First-principles data

When LaNi2Sn2 in I4/mmm is calculated with MACE-MPA-0 (machine-learned potential), the ΔHf is -0.52 eV atom⁻¹.
When AuAg9InSn in P4mm is calculated with r²SCAN, the ΔHf is -0.02 eV atom⁻¹.
We ran DFT-LDA on Ge3Si in P-4m2 and found that its ΔHf is 0.01 eV atom⁻¹.
We ran r²SCAN on NaGeI3 in Pm-3m and found that its ΔHf is -0.75 eV atom⁻¹.
We ran MACE-MPA-0 (machine-learned potential) on ScNbGa2 in Pmmm and found that its ΔHf is -0.42 eV atom⁻¹.
As measured, SrZrO3 (Pnma) has a formation enthalpy of -1778.2 kJ/mol (298 K). When tetragonal SrZrO3 in I4/mcm is calculated with SevenNet-0+D3(BJ) (machine-learned potential), the ΔHf is -3.35 eV atom⁻¹.
When Ti2HfMoC4 in P2/m is calculated with LAK (remark: doubtful: it includes the strain energy of another functional's geometry), the ΔHf is -0.72 eV atom⁻¹.
We ran PW91 on In2GaAlSe6 in P-6m2 (remark: doubtful: it includes the strain energy of another functional's geometry) and found that its ΔHf is -0.48 eV atom⁻¹.
We ran DFT-LDA on B2NSb in P-6m2 and found that its ΔHf is 1.53 eV atom⁻¹.
When BaMoSe4 in I41/a is calculated with GGA-PBEsol, the ΔHf is -0.77 eV atom⁻¹.
We ran RPBE on Mg2TiZrO6 in R3 (remark: doubtful: it includes the strain energy of another functional's geometry) and found that its ΔHf is -2.83 eV atom⁻¹.
We ran PET-OMAD-S (machine-learned potential) on Ir2GaSb in P-6m2 and found that its ΔHf is -0.20 eV atom⁻¹.
When WHfV2O8 in Cmmm is calculated with DFT-LDA, the ΔHf is -2.89 eV atom⁻¹.
We ran r²SCAN on CrMoO6 in P4/mmm (remark: doubtful: it includes the strain energy of another functional's geometry) and found that its ΔHf is -1.61 eV atom⁻¹.
When ZrSSe in P3m1 is calculated with PET-MAD-S 1.6+D3(BJ) (machine-learned potential), the ΔHf is -1.73 eV atom⁻¹.
We ran GGA-PBE on Sn4Se3Te in R-3m (remark: doubtful: it includes the strain energy of another functional's geometry) and found that its ΔHf is -0.38 eV atom⁻¹.